compound; symmetry; system; method; remark; result
ZrC; #225; interstitial O (O_i), most stable configuration, O on the site of a displaced C atom, 6 Zr and 1 C neighboring O, host C left off lattice positions, relative to O2 gas; RPBE on rescaled r²SCAN geometries; not checked against measurements; "solution energy E_sol excluding zero-point energy -0.72 eV; dissolution energy with r2SCAN zero-point correction -0.71 eV"
CoSi2; Fm-3m; Sc on Co's site, rich limits set by the pure elements or spontaneous vacancies, ignoring other compounds; PBEsol on r²SCAN geometries; not checked against measurements; "dissolution energy of Sc from bulk Sc (Co-rich) 3.21 eV; dissolution energy of Sc from bulk Sc (Si-rich) 1.47 eV"